First-principles data

Ga₄TeSeS₂, sheet by MS2 (remark: doubtful: it includes the strain energy of another functional's geometry) => alloy formation energy referenced to the corresponding Ga₂SeS and Ga₂TeS sheets 0.995 meV per atom